First-principles data

## carbon dioxide [#62], at a pressure of 2 GPa
HSE06+D3 results
calculated bandgap energy: 8.54 eV

## CSi3 [#115]
MACE-MPA-0 (machine-learned potential) results
remark: doubtful: it relaxed to a cell whose proportions differ from the given one's by over 8%
bulk elastic modulus: 110 GPa

## Ba2Pd4Sn3Bi [#115]
DFT-PBEsol results
heat of formation: -0.72 eV/atom

## Y3Ru2Pb [#123]
DFT (r2SCAN) results
lowest zone-center optical phonon frequency (negative if imaginary): 49.61 1/cm